Computed values

Q: What does rev-vdW-DF2 give for cyclo[C(CH2CH3)CH2CH2CHCHCH] adsorbed on Mo(111)?
A: The shortest interfacial C–Mo bond, adsorbate C to surface Mo is 2.24 angstrom, the shortest interfacial H–Mo bond, adsorbate H to surface Mo is 2.07 angstrom, the largest C-C bond length inside the adsorbate is 1.53 angstrom and the d_C–H of the adsorbed species is 1.16 angstrom.